Calculations on vanadium on the Ti site in monoclinic BaTi5O11 (barium pentatitanate) [P2_1/c] with r²SCAN, against HSE06's band edges yield a defect donor level below the conduction band edge of 1.69 eV, a depth of the deepest V level of 1.69 eV and an acceptor ionization energy ΔEA from the valence band edge of 3.35 eV.

With r²SCAN, we obtain for monoclinic Ti2Sc2C3 [C2/m] a crystallographic density Dx of 3.93 g cm⁻³, an energy relative to competing phases of 57 meV per atom, an E_coh per atom of 6.51 eV/atom and a DOS at the Fermi level of 0.32 per eV per atom.

With r²SCAN, we obtain for rhombohedral KAsTe [R-3m] an incompressibility of 13 GPa.

With r²SCAN, we obtain for monoclinic Ga2Hg2S5 [C2] an atomic volume of 23.6 Å^3/atom.

With r²SCANh, we obtain for triclinic Be7H4Te5 [P1] an atomic volume of 17.1 Å^3/atom.

Calculations on trigonal NiCo2Si6 [P-3m1] with r²SCAN yield an atomic volume of 12.6 Å^3/atom.

With r²SCAN, we obtain for the (100) surface of Fe3Cd2B [P4132] a γ_surf of 1.10 J/m^2.

Calculations on the (3 1 0) surface of tetragonal InLa5Se4 [I4/m] with r²SCAN (remark: on (310), nearest to In) yield a r2SCAN dissociative adsorption energy of H2 (adjacent fragments) of -0.51 eV.

Calculations on the (1 1 0) surface of cubic HfSrBaGeO6 [F-43m] with r²SCAN yield a γ_surf of 1.57 J/m^2.

With r²SCAN+U+rVV10, we obtain for rhombohedral Fe3O4 (ferrosoferric oxide) [R-3m] a calculated direct band gap of 0.60 eV.

With r²SCAN, we obtain for the (011) surface of Cu2V6O15 [P-1] an E_vac − EF of 5.50 eV.

Calculations on hexagonal BaAl2O4 (barium monoaluminate) [P6_3/mcm] with r²SCAN yield a r2SCAN electronic dielectric constant of 2.93.